Simulation summary

Ti$_4$SnC$_2$Se (11-20) [P-6m2, No. 187] (4.8 Å thick layer) was studied in DFT-r2SCAN, where its electronic DOS in a window of about ±0.2 eV centered on the Fermi energy equals 0.334 states/eV per atom.
The point defect $\mathrm{Hg_{In}}$ (site 2 of 2) in CsYIn$_2$Cl$_6$ [R3, No. 146] (site fraction 1/6) was studied in DFT-PBEsol, where its net spin magnetic moment per cell equals 1 μB and its max. atomic spin moment m$_s$ equals 0.312 μB.
Within DFT-HSE06, the (010) surface of Sc2S2Te [Immm] (12.6 Å film) is found to have a computed direct gap E$_g$,dir of 2.122 eV.
The point defect $\mathrm{Fe_{W}}$ in ZrNbW$_4$ [F-43m, No. 216] (site fraction 1/16) was studied in DFT-r2SCAN, where its ΔE$_{sub}$ equals 0.94 eV.